1. V$_7$Ni (I4/mmm): HSE06 D(E) averaged from about 0.2 eV below to about 0.2 eV above E$_F$ 0.549 states/eV per atom
2. Ti$_3$Fe$_4$Ga (P4/mmm): TM (remark: doubtful) D(E) averaged from about 0.2 eV below to about 0.2 eV above E$_F$ 0.486 states/eV per atom
3. CoB (I4$_1$/amd), -1% biaxial strain parallel to (001): PBEsol (remark: doubtful: the average over energy may be far from the value at the Fermi level itself, and can even change the other way) D(E) averaged from about 0.2 eV below to about 0.2 eV above E$_F$ 0.703 states/eV per atom
4. HfZr$_7$ (Immm), +2.4% biaxial strain parallel to (100): WC D(E) averaged from about 0.2 eV below to about 0.2 eV above E$_F$ 1.182 states/eV per atom